| Compound | Method | Remark | Electron barrier [eV] | Hole barrier [eV] |
|---|---|---|---|---|
| TiSi on Si(111), with segregated Sr | r2SCAN with HSE06 band edges | this method failed its lab check | 0.36 | 0.75 |
| cubic TiC (100) on cubic LiBr (100) | r2SCAN+rVV10 with HSE06 band edges | this method failed a lab check: a barrier's change between two metals on one substrate | 3.64 | 2.49 |